DFT results

| crystal | case | functional | remark | d(C_ads–Rh_surf), shortest [Å] | d(H_ads–Rh_surf), shortest [Å] | maximum C-H bond length within the adsorbate [Å] |
|---|---|---|---|---|---|---|
| CH$_3$ adsorbed on the (211) face of rhodium after preadsorption of 1.7 C5H4CH3 groups per nm² | simulation cell of 1.78 nm² in the surface plane | rev-vdW-DF2 | the layer has a lower arrangement that the search missed | 2.11 | 1.92 | 1.16 |